DFT results

DFT (PBEsol) run on tetragonal intermetallic MnFe8 (110) surface (space group I4/mmm), 11.8 Å thick layer finished: WF = 4.97 eV
hybrid DFT (HSE06) run on orthorhombic intermetallic ZrCoGa2 (space group Cmcm), Ga_Co (q = 0) defect, 32 atoms/cell finished: DOS within ~0.4 eV of EF = 0.244 states/eV per atom
BLYP run on monoclinic GaAlB2P4 (space group Cm), V_P (q = 0) defect (site 3 of 4), 32-atom cell, chemical potentials of the pure elements (remark: doubtful: it includes the strain energy of another functional's geometry) finished: ΔEf = 3.43 eV
r2SCAN+SOC run on tetragonal tantalum boride (Ta3B2) (space group P4/mbm), Au_Ta defect (12-fold site), on 1 of 18 sublattice sites finished: substitution energy E_sub = 1.74 eV